DFT results

r²SCAN with a full core hole predicts that an O atom (neighbours Zn at 2.00 Å (which has 4 O), In at 2.10 Å (5 O), In at 2.16 Å (6 O), In at 2.53 Å (6 O)) in amorphous oxide with a metal composition of In:Ga:Zn = 3:1:1 (quenched structure 4, no defects, broadening of 1 eV, energy axis shifted so the ZnO peak matches experiment) (remark: not checked against measurements; a learned potential made the glass) has an O K-edge XANES peak height (absolute cross section, peak 1 of 3) of 1.21 Mb, an oxygen K-edge photoabsorption cross section at peak 2 of 3 of 0.81 Mb and an O K-edge XANES intensity at the top of peak 3 of 3 (as a cross section) of 0.47 Mb.
hybrid DFT (HSE06) gives the O-P pair (O_{C}–P_{Si}) in 4H-carborundum (4H polytype, charge +2, spin 1/2, on the hexagonal site of C and the quasi-cubic site of Si, about Cs symmetry, nucleus: Si with 4 C at 1.87 to 1.92 Å, 3.09 Å from the atom with the most spin, mean of 2 alike) a local spin population from Voronoi analysis of 0.007 electrons, a l = 0 projected spin population in the atom's PAW sphere of 0.001 electrons, an integrated p spin density inside the atomic PAW sphere of 0.002 electrons and an integrated d spin density inside the atomic PAW sphere of 0.001 electrons.
HSE06 (relaxed in HSE06) predicts that one extra H2O molecule (intact or dissociated into two OH groups) in amorphous In-Ga-Zn-O (In:Ga:Zn = 1:3:2) (Fermi level at the conduction band minimum, against water vapour) (remark: a learned potential made the glass; not checked against measurements, and a related check on crystals missed; without dispersion) has a standard deviation over sites beside voids of the formation energy (charge 0, as two hydroxyls) of 0.28 eV and a standard deviation over sites beside voids of the formation energy (charge 0, as a whole molecule) of 0.20 eV.
hybrid DFT (HSE06) gives interstitial H near the interface of amorphous HfO2 on amorphous InGaZn4O7 (2.7 Å into the amorphous HfO2 from interface 1, bonded to 1 O at charge +1, bonded to 1 Ga + 1 Zn at charge -1) (remark: one site in one model) a total spin magnetisation in charge state 0 of 1 μ_B, a shortest bond length of the H atom, to Hf, charge state 0 of 2.419 angstrom, an atomic charge of H in the intrinsic atomic orbital basis, charge state 0 of 0.03 e and a maximum on-site spin moment from Hirshfeld partitioning, on H, charge state 0 of 0.58 μ_B.
hybrid DFT (HSE06) gives a V_O filled by one H in amorphous In-Ga-O, In:Ga = 1:1 (remark: a learned potential made the glass; not checked against measurements; in r2SCAN it would probably ionise first at some sites) an inter-site standard deviation of the lowest single-step barrier, metal-bound H to hydroxyl, charge +1 of 0.30 eV and a standard deviation of the easiest single hop's barrier height over sites, for H hopping from metal to metal in charge state +1 of 0.76 eV.
LAK gives MnP-type MoAs (Pnma) (r2SCAN structure, axes b < a < c) a G/A (ballistic) across (001) of 0.296 ×10¹⁵ S/m², a G/A (ballistic) across (100) of 0.428 ×10¹⁵ S/m², a G/A (ballistic) across (010) of 0.393 ×10¹⁵ S/m², a G/A (ballistic) across (110) of 0.402 ×10¹⁵ S/m², a G/A (ballistic) across (101) of 0.376 ×10¹⁵ S/m² and a G/A (ballistic) across (011) of 0.379 ×10¹⁵ S/m².
DFT (r2SCAN) predicts that an O atom (bonded to 2 Ga and 1 Zn; 3.86 Å from the defect) at an O vacancy holding one H (charge +1; as H on metal; the missing O was bonded to 1 In, 1 Ga and 1 Zn; nearest metals Zn at 1.9 Å, In at 2.2 Å, Zn at 2.7 Å, Ga at 2.9 Å and In at 3.2 Å) in reduced-density amorphous InGaZnO4 (ρ = 5.24 g cm⁻³) (remark: not checked against measurements; a learned potential made the glass; without the cell's charged background, about 0.2 eV higher per unit of positive charge; with the core hole its sign may differ) has an initial-state O 1s core-level shift (CLS) from the mean O binding energy in the defect-free film of 0.42 eV and an O 1s binding energy shift without final-state effects, relative to the same atom in the absence of the defect of 0.00 eV.
DFT (PBEsol) gives an isolated Ir adatom at the A-type step (square microfacet) of Rh(111) (remark: the adatom is metastable, as it's lower once it enters or rearranges the surface) an energy at the lower step edge relative to the terrace of -1.540 eV.
r²SCAN+rVV10 predicts that the initially bare amorphous HfO2 surface at an adsorbed HCl coverage of 0.8 nm⁻² (1.20 nm² supercell) (remark: from a provisional projection; one patch of a glass that a learned potential made) has a mean ICOHP in the starting surface of the oxygen–hafnium back bonds that remain intact, surface O subsequently bonded to 1 added H of -6.79 eV and a final-state average ICOHP of the unbroken back bonds to Hf of surface O atoms having 1 added H neighbors of -4.23 eV.
HSE06 on r²SCAN geometries predicts that a Zn atom (bonded to 4 O and 1 H; to 4 O without the defect; 1.71 Å from the defect) at interstitial H (charge -1; as H on metal; nearest metals Zn at 1.6 Å, Zn at 1.7 Å, Ga at 2.3 Å, Zn at 2.8 Å and In at 3.1 Å) in amorphous oxide with a metal composition of In:Ga:Zn = 1:3:6 (remark: such values missed their lab check; a learned potential made the glass; usually not the lowest form at this charge) has a ⁶⁷Zn quadrupolar coupling constant C_Q of -19.9 MHz.
scalar-relativistic LDA predicts that an isolated pair of neutral Cl and La atoms (lowest electronic state found, relative to the separate atoms) (remark: not checked against measurements) has an interaction energy at a separation of 1.2 Å of 72.69 eV, an interaction energy at a separation of 1.3 Å of 47.35 eV, an interaction energy at a separation of 1.4 Å of 30.56 eV, an interaction energy at a separation of 1.5 Å of 18.88 eV, an interaction energy at a separation of 1.6 Å of 10.49 eV and an interaction energy at a separation of 1.8 Å of 0.856 eV.
scalar-relativistic r²SCAN gives a two-atom system of uncharged Pd and In in free space (lowest potential curve found, separated-atom asymptote set to zero) (remark: not checked against measurements) an interaction energy at a separation of 0.8 Å of 620.3 eV, an interaction energy at a separation of 0.9 Å of 387.2 eV, an interaction energy at a separation of 1 Å of 249.1 eV, an interaction energy at a separation of 1.1 Å of 161.9 eV, an interaction energy at a separation of 1.2 Å of 106.1 eV and an interaction energy at a separation of 1.3 Å of 68.74 eV.
RPBE//rev-vdW-DF2 gives SiCl2I2 adsorbed on Si-terminated TiSi(210) (axes b < c < a) (remark: the same calculation in rev-vdW-DF2 missed its lab check on binding energies; an adsorbate has partly split; some starts fell apart, so it may be short-lived) a harmonic free energy of adsorption at 10 Pa and 200 °C of 0.82 eV, a harmonic free energy of adsorption at 10 Pa and 300 °C of 1.08 eV and a harmonic free energy of adsorption at 10 Pa and 400 °C of 1.34 eV.
DFT (PBEsol) predicts that the band of the Si-H stretch of SiH bonded to two Cl and Ge (one mode per cell) at the reacting site after the step SiH2Cl2(g) → SiHCl2* + H* (at the two atoms of one dimer (bare Ge and bare Ge)) on bare Si(001) slab with the (2×1) reconstruction (2.4 nm² surface cell) (remark: not checked against measurements; the product may have lower forms) has an I_IR per cell (E ⊥ surface) of 0.2 km/mol.
optB88-vdW//r²SCAN+rVV10 predicts that the reaction [C2H3O2]* + Hf(OtBu)4 → OtBu* + [C2H3O2]Hf(OtBu)3* (Hf(OtBu)4 = tetrakis(tert-butoxo)hafnium) at a full inhibitor layer of acetic acid (bound by AcOH → C2H3O2* + ½ H2; 7.6 per nm²) on clean Ru(0001) (surface cell area 1.57 nm²) (remark: not checked against measurements; a surface atom is drawn up, over an unknown barrier; from a constrained structure, not a true saddle; its electronic state is in doubt) has a transition-state level, with the zero of energy at the separated reactants of 5.76 eV and an activation barrier relative to the adsorbed state of 6.77 eV.
RPBE//rev-vdW-DF2 gives CH2CCH adsorbed on the N-terminated (10-11) surface of ε-TaN (remark: the same calculation in rev-vdW-DF2 missed its lab check) a formation energy relative to CH4(g) and H2(g) of 2.58 eV.
scalar-relativistic r²SCAN gives a two-atom system of uncharged Mo and Ta in free space (lowest state found, positive when the dipole vector (− to +) points toward Ta) a dipole moment with the atoms 0.35 Å apart of -1.11 D, a dipole moment with the atoms 0.4 Å apart of -1.15 D, a dipole moment with the atoms 0.45 Å apart of -0.32 D, a dipole moment with the atoms 0.5 Å apart of 2.16 D, a dipole moment with the atoms 0.6 Å apart of -2.91 D and a dipole moment with the atoms 0.7 Å apart of -6.02 D.
HSE06 on r²SCAN geometries predicts that a hydroxyl's H at interstitial H (charge -1; with two electrons trapped on metals) in Ga-Zn-O in the amorphous phase (Ga:Zn at. ratio 1:1) (remark: such values missed their lab check, which had only other elements; a learned potential made the glass; some sites may ionize in a larger cell; most sites include a lasting rearrangement of the glass; most sites are probably less stable than at charge +1) has an arithmetic mean of the ²H C_Q magnitudes at 8 sites of 0.240 MHz, a lower end of the range of ²H C_Q magnitudes at 8 sites of 0.177 MHz, a ²H nuclear quadrupole coupling constant C_Q (absolute value, maximum over 8 sites) of 0.287 MHz and a 1σ scatter of absolute ²H C_Q values over 8 sites of 0.037 MHz.
r²SCAN-D4//ωB97X-D3(BJ) predicts that the electron-impact fragmentation of CF3OCHF2 gas into the cation CF3OCF2⁺ and the atomic anion H⁻ (parent molecule: difluoromethyl trifluoromethyl ether) (remark: not checked against measurements) has a thermochemical threshold E_th(0 K) of 11.65 eV.
rev-vdW-DF2//r²SCAN+rVV10 predicts that an inhibitor layer of acetic acid (bound by AcOH + OH* → C2H3O2* + H2O) on Cu2O(100) surface bearing 5.6 bridging OH groups per nm², representing the native oxide of copper (surface cell area 1.43 nm²) (remark: r2SCAN+rVV10 missed its lab check on layers' densities and losses) has a saturation coverage θ_sat (filled until no sites remain or further molecules gain over 0.7 eV less than the first) of 5.6 molecules per nm².
LC-ωPBE-D3(BJ)/SMD//B3LYP-D4 predicts that the aqueous oxidation of the Si-Si bond of SiH2(OH)-Si(GeH3)3 (a cluster model of SiGe) by peracetic acid (microsolvated by 3 additional H2O, c(etchant) = 1 mol/L, oxidation in multiple steps) (remark: this method missed its lab check) has an overall free-energy barrier ΔG‡ (25 °C, largest climb from the reactants or any earlier minimum) of 96.5 kJ mol⁻¹ and a log10(k_Eyring/s⁻¹) per bond at 25 °C with 1 mol/L etchant of -4.1.
B3LYP-D4/C-PCM predicts that the third transition state in the aqueous cleavage of the Zr-O bond of ZrF3-OZr(OH)3 (a cluster model of ZrO2) by HF with H3O⁺ (3 further explicit waters, etchant at 1 mol/L, its parts already together, a path on which the metal first binds the new group; at this point: Zr-O breaks) has a d(Zr–O) for the bond to the leaving group of 3.040 angstrom and a magnitude of the imaginary wavenumber of 100 cm^-1.
HSE06 on r²SCAN geometries predicts that an O atom (bonded to 3 In and 1 Ga; 3.64 Å from the defect) at interstitial H (charge -1; as a hydroxyl; nearest metals In at 2.5 Å, In at 2.5 Å, In at 2.8 Å, In at 3.0 Å and In at 3.1 Å) in In-Ga-O in the amorphous phase (In:Ga at. ratio 3:1) (remark: such values missed their lab check; a learned potential made the glass; it may ionize in a larger cell; metals trap two of the electrons, and in HSE06 such forms are almost never as stable as charge +1; includes a lasting rearrangement of the glass) has a ¹⁷O QCC (C_Q) of -2.51 MHz.
hybrid DFT (HSE06) gives N on O's site in amorphous In-Ga-Zn oxide (In:Ga:Zn = 5:1:3) (at an O site originally bonded to Zn at 1.99 Å, In at 2.05 Å, In at 2.09 Å) (remark: a learned potential made the glass; not checked against measurements, and a related check on crystals missed; one site in one model) a (+/-) level relative to the valence band maximum of 1.59 eV.
r²SCAN+rVV10//rev-vdW-DF2 predicts that CH2CHC* → CHCHC* + H* on the Si-terminated C54-TiSi2(111) surface (remark: not checked against measurements) has a Δ_rE for separately adsorbed species of 0.02 eV.
DFT (r2SCAN) predicts that H_i defect in amorphous In-Zn oxide, cation ratio In:Zn = 1:1 (162-atom model no. 7) (remark: a learned potential made the glass; not checked against measurements; the RPA puts such levels lower in energy; the trap may ionise in a larger cell) has an E_C − ε(+1/-1) with each charge state at its lowest-energy site of -1.09 eV.
DD-PBE0 on HSE06 geometries gives an In vacancy (V_{In}) in indium monophosphide (InP) (charge 0, spin 1/2, about Cs symmetry, nucleus: P with 3 P at 2.25 Å, part of the defect, 5.2 Å from the atom with the most spin) (remark: a lower, rearranged state exists; the state is in doubt; rough, as it's sensitive to the k-mesh; the isotropic part lacks core polarization) an isotropic ³¹P hyperfine coupling constant of 2.54 MHz and a ³¹P dipolar HFC A_dip (A∥ = A_iso + 2A_dip) of 0.57 MHz.
rev-vdW-DF2 predicts that an ordered monolayer of the silanetriol C11H26O4Si (O-H* + R-Si(OH)3 → O-Si(OH)2R* + H2O, R = 11-hydroxyundecyl) on hydroxyl-covered (0001) plane of α-phase Al2O3 with 15.3 × 10¹⁴ bridging OH groups per cm² (surface density 5.11 molecules per nm², 1 in each cell) (remark: the silanes aren't cross-linked) has a no. of gauche bonds in tails of 0 per cell, an average number of bonds anchoring the adsorbate to the surface of 1 per molecule and an adsorbate–surface Si–O bond length of 1.66 angstrom.
RPBE//r²SCAN+rVV10 predicts that the etch step (*O)3SiF + H2S(g) → (*O)2SiF(SH) + *OH (H2S breaking the Si-O back bond) on amorphous SiO2 surface bearing 4.1 OH per square nanometer (Si site, starting coordination 1 F (1.58 Å) + 3 O (1.60, 1.61, 1.63 Å), rupture of the 1.63 Å bond, lateral cell area 1.45 nm²) (remark: not checked against measurements; one patch of a glass that a learned potential made; one site of one small amorphous model; the reference surface relaxed to a lower form; the surface is metastable, as it has a lower form) has an adsorption energy E_ads before reaction (negative = exothermic) of 0.09 eV and an energy change on forming the product from the separated reactants of -0.42 eV.
r²SCAN+rVV10 predicts that the etch step NF3(g) → F (on 1 Si) + NF2 (near the surface, with no covalent bond to it) (NF3 breaking its N-F bond) on CoSi2(111) (clean, Si-Co-Si termination) (1.10 nm² supercell) (remark: not checked against measurements) has an E_ads before reaction (negative = bound) of -0.16 eV.
r²SCAN+rVV10//rev-vdW-DF2 predicts that the reaction Mo((CH3)3CN)2(N(CH3)2)2(NH2)* → Mo((CH3)3CN)2(N(CH3)2)(NH2)* + N(CH3)2* on Mo/N-terminated β-Mo2N(001) (remark: the same calculation in rev-vdW-DF2 missed its lab check) has an activation energy from the adsorbed reactant of 0.21 eV.
DFT (r2SCAN) gives Ga-doped 3C-SiC (F-43m, 7.6×10²⁰ cm⁻³, 1.56% of C sites substituted) (periodically repeated neutral dopants, lattice constants fixed at the undoped r2SCAN values, no SOC) (remark: not checked against measurements) a computed mean energy of the minority-spin Ga p level in the gap (above the valence band edge) of 1.15 eV, a computed bottom of the minority-spin Ga p level in the gap (above the valence band edge) of 0.80 eV, a computed top of the minority-spin Ga p level in the gap (above the valence band edge) of 1.41 eV, a filling of the minority-spin Ga p level in the gap of 67 % and a share on Ga of the minority-spin Ga p level in the gap of 30 %.